First-principles data

## interstitial O near the interface of SiO2 on the polar faces of 4H-SiC (model 3), 0.3 Å into the 4H-SiC from interface 1, the Si face, (0001), of 4H-SiC against SiO2, bonded to 2 Si at charge 0, bonded to 2 Si at charge -2
HSE06 hybrid DFT results
remark: one site in one model; a metastable level; its depth differs with its charge; this method missed its lab check; includes rebonding
mass-weighted displacement ΔQ between the charge states (-1/-2): 7.7 amu^½ Å

## rhombohedral LaAlO3 (#167), Cr-for-Al substitution (Cr_Al), net spin 2 μB at charge +1 and 3 μB at charge 0
HISS results
mass-weighted displacement ΔQ between the charge states (+1/0): 1.61 amu^½ Å
largest displacement of an atom between the charge states (+1/0): 0.09 Å